Simulation summary

crystal, space group, theory, electronic permittivity by r2SCAN
beta-lead(II) oxide, "Pbcm, No. 57", r2SCAN meta-GGA, 5.73
LiRbSe, "P4/nmm, No. 129", r2SCAN meta-GGA, 3.78